Simulation summary

## Ba4CuAgAu2O8 [I4/mmm]
MACE-MPA-0 (machine-learned potential) results
formation enthalpy: -1.59 eV per atom

## vanadium aluminium carbide MAX phase
r²SCAN results
N(E) within ~0.4 eV of EF: 0.537 states/eV per atom

## double perovskite NaBa2O6I
HSE results
computed lowest direct bandgap: 4.580 eV

## HfSn3S8 [Pm], substitutional indium impurity at the tin site (site 2 of 3), 1 out of 6
AK13 results
computed largest energy gap near the Fermi level: 1.411 eV
computed energy gap between occupied and unoccupied states: 0.000 eV

## lithium chloride(001) slab [P4_2/mnm], 11.8 Å thick film
HSE results
average nearest-neighbor distance: 2.314 angstrom
vertical distance between the film's topmost and bottommost nuclei: 9.884 angstrom
minimum distance between any two atoms: 2.291 angstrom

## CoAl5 [I4/mcm]
HSE results
N(E) within ~0.4 eV of EF: 0.233 states/eV per atom

## NbAu2 [Cmcm]
r²SCAN results
N(E) within ~0.4 eV of EF: 0.541 states/eV per atom

## Sc4RhGa3 [P4/mmm]
PET-OMAD-S (machine-learned potential) results
Hill-averaged shear modulus GH: 36.38 GPa
modulus of elasticity (Hill average): 96.42 GPa
elastic constant C11: 112.3 GPa
elastic constant C12: 91.30 GPa
elastic constant C13: 78.17 GPa
elastic constant C33: 109.9 GPa